DFT results

MACE-MPA-0 (machine-learned potential) gives Ba3GeO4 [P4/mmm] a polycrystalline shear modulus in the Voigt-Reuss-Hill approximation of 33.21 GPa, an E<sub>Hill</sub> of 84.34 GPa, a single-crystal elastic constant C11 of 114.9 GPa, a single-crystal elastic constant C12 of 50.68 GPa, a single-crystal elastic constant C13 of 33.29 GPa and a single-crystal elastic constant C33 of 92.19 GPa.

EAM (force field) predicts that Zr3Co2Cu [Cmmm] has a polycrystalline shear modulus in the Voigt-Reuss-Hill approximation of 43.03 GPa, an E<sub>Hill</sub> of 116.0 GPa, a Hill-averaged Poisson ratio of 0.347, an aggregate compressional wave velocity V<sub>P</sub> of 4.853 km/s, a transverse sound velocity v<sub>t</sub> of the polycrystalline aggregate of 2.347 km/s and a Debye temperature Θ<sub>D</sub> from the average sound velocity of 310.9 K.

MACE-MPA-0 (machine-learned potential) gives Co2Cu4AgTi [Pmm2] a polycrystalline shear modulus in the Voigt-Reuss-Hill approximation of 40.52 GPa, an E<sub>Hill</sub> of 110.0 GPa, a Hill-averaged Poisson ratio of 0.358, an aggregate compressional wave velocity V<sub>P</sub> of 4.655 km/s, a transverse sound velocity v<sub>t</sub> of the polycrystalline aggregate of 2.192 km/s and a Debye temperature Θ<sub>D</sub> from the average sound velocity of 312.4 K.

SevenNet-l3i5 (machine-learned potential) gives orthorhombic MgSc<sub>3</sub>Se [Cmcm] (remark: doubtful: it relaxed to a cell whose proportions differ from the given one's by over 8%) a polycrystalline shear modulus in the Voigt-Reuss-Hill approximation of 21.50 GPa, an E<sub>Hill</sub> of 58.74 GPa, a Hill-averaged Poisson ratio of 0.366, an aggregate compressional wave velocity V<sub>P</sub> of 5.429 km/s, a transverse sound velocity v<sub>t</sub> of the polycrystalline aggregate of 2.494 km/s and a Debye temperature Θ<sub>D</sub> from the average sound velocity of 294.7 K.

SevenNet-l3i5 (machine-learned potential) predicts that tetragonal CrMnCo<sub>4</sub>Al<sub>2</sub> [P4/mmm] has a polycrystalline shear modulus in the Voigt-Reuss-Hill approximation of 48.48 GPa, an E<sub>Hill</sub> of 135.3 GPa, a single-crystal elastic constant C11 of 325.7 GPa, a single-crystal elastic constant C12 of 109.2 GPa, a single-crystal elastic constant C13 of 209.2 GPa and a single-crystal elastic constant C33 of 228.0 GPa.

PET-OMat-S (machine-learned potential) predicts that orthorhombic Ti<sub>2</sub>Au<sub>3</sub> [Cmcm] has a polycrystalline shear modulus in the Voigt-Reuss-Hill approximation of 44.85 GPa, an E<sub>Hill</sub> of 121.6 GPa, a Hill-averaged Poisson ratio of 0.356, an aggregate compressional wave velocity V<sub>P</sub> of 3.884 km/s, a transverse sound velocity v<sub>t</sub> of the polycrystalline aggregate of 1.838 km/s and a Debye temperature Θ<sub>D</sub> from the average sound velocity of 238.6 K.

HSE06 hybrid DFT predicts that trigonal Sr<sub>2</sub>In<sub>6</sub>Sn [P-3m1] has a polycrystalline shear modulus in the Voigt-Reuss-Hill approximation of 17.75 GPa, an E<sub>Hill</sub> of 46.21 GPa, a single-crystal elastic constant C11 of 63.86 GPa, a single-crystal elastic constant C12 of 27.05 GPa, a single-crystal elastic constant C13 of 25.87 GPa and a single-crystal elastic constant C33 of 64.14 GPa.

MACE-MPA-0 (machine-learned potential) predicts that orthorhombic Ba<sub>3</sub>SrGe<sub>2</sub>O<sub>8</sub> [Amm2] has a polycrystalline shear modulus in the Voigt-Reuss-Hill approximation of 52.14 GPa, an E<sub>Hill</sub> of 131.5 GPa, a Hill-averaged Poisson ratio of 0.261, an aggregate compressional wave velocity V<sub>P</sub> of 5.135 km/s, a transverse sound velocity v<sub>t</sub> of the polycrystalline aggregate of 2.921 km/s and a Debye temperature Θ<sub>D</sub> from the average sound velocity of 392.0 K.

MACE-MPA-0 (machine-learned potential) predicts that Cd4STe3 [R3m] has a polycrystalline shear modulus in the Voigt-Reuss-Hill approximation of 12.34 GPa, an E<sub>Hill</sub> of 33.21 GPa, a single-crystal elastic constant C11 of 56.02 GPa, a single-crystal elastic constant C12 of 26.64 GPa, a single-crystal elastic constant C13 of 23.12 GPa and a single-crystal elastic constant C33 of 64.30 GPa.

MACE-MPA-0 (machine-learned potential) predicts that trigonal KAgMnCl<sub>6</sub> [P312] has a polycrystalline shear modulus in the Voigt-Reuss-Hill approximation of 4.62 GPa, an E<sub>Hill</sub> of 12.17 GPa, a single-crystal elastic constant C11 of 23.92 GPa, a single-crystal elastic constant C12 of 13.83 GPa, a single-crystal elastic constant C13 of 5.43 GPa and a single-crystal elastic constant C33 of 12.67 GPa.

MACE-MPA-0 (machine-learned potential) gives orthorhombic Ni<sub>2</sub>AlB<sub>2</sub> [Cmmm] a polycrystalline shear modulus in the Voigt-Reuss-Hill approximation of 62.60 GPa, an E<sub>Hill</sub> of 169.2 GPa, a Hill-averaged Poisson ratio of 0.351, an aggregate compressional wave velocity V<sub>P</sub> of 6.776 km/s, a transverse sound velocity v<sub>t</sub> of the polycrystalline aggregate of 3.244 km/s and a Debye temperature Θ<sub>D</sub> from the average sound velocity of 517.1 K.

GGA-PBEsol gives La2Zr2S7 [Fd-3m] a polycrystalline shear modulus in the Voigt-Reuss-Hill approximation of 31.79 GPa, an E<sub>Hill</sub> of 84.27 GPa, a single-crystal elastic constant C11 of 127.8 GPa, a single-crystal elastic constant C12 of 56.68 GPa and a single-crystal elastic constant C44 of 29.50 GPa.

MACE-MPA-0+D3(BJ) (machine-learned potential) gives monoclinic YScCu<sub>2</sub>Te<sub>4</sub> [P2/m] a polycrystalline shear modulus in the Voigt-Reuss-Hill approximation of 23.39 GPa, an E<sub>Hill</sub> of 60.19 GPa, a Hill-averaged Poisson ratio of 0.287, an aggregate compressional wave velocity V<sub>P</sub> of 3.553 km/s, a transverse sound velocity v<sub>t</sub> of the polycrystalline aggregate of 1.943 km/s and a Debye temperature Θ<sub>D</sub> from the average sound velocity of 218.2 K.

SevenNet-0 (machine-learned potential) gives V6SnPb [Pm-3] a polycrystalline shear modulus in the Voigt-Reuss-Hill approximation of 41.65 GPa, an E<sub>Hill</sub> of 114.1 GPa, a single-crystal elastic constant C11 of 216.9 GPa, a single-crystal elastic constant C12 of 109.8 GPa, a single-crystal elastic constant C44 of 35.17 GPa and a Hill-averaged Poisson ratio of 0.369.

GGA-PBEsol gives monoclinic LiBi<sub>4</sub>Sb<sub>3</sub>O<sub>14</sub> [C2/c] a polycrystalline shear modulus in the Voigt-Reuss-Hill approximation of 65.94 GPa, an E<sub>Hill</sub> of 169.7 GPa, a Hill-averaged Poisson ratio of 0.287, an aggregate compressional wave velocity V<sub>P</sub> of 5.235 km/s and a transverse sound velocity v<sub>t</sub> of the polycrystalline aggregate of 2.862 km/s.

PET-MAD-S 1.6 (machine-learned potential) predicts that orthorhombic BiVO<sub>4</sub> [Cmcm] has a polycrystalline shear modulus in the Voigt-Reuss-Hill approximation of 29.41 GPa, an E<sub>Hill</sub> of 75.98 GPa, a Hill-averaged Poisson ratio of 0.292, an aggregate compressional wave velocity V<sub>P</sub> of 4.239 km/s, a transverse sound velocity v<sub>t</sub> of the polycrystalline aggregate of 2.298 km/s and a Debye temperature Θ<sub>D</sub> from the average sound velocity of 302.3 K.